Computed values

Task: estimate the HSE06 result for In4TeS3 (P21) (remark: doubtful: it includes the strain energy of another functional's geometry).
Answer: E − E(Pm ordering) -2.990 meV atom⁻¹

Q: What does PET-OMat-S (machine-learned potential) give for InAl3B2N6 (P3m1) (at 10 GPa)?
A: The atomic volume is 9 Å3/atom.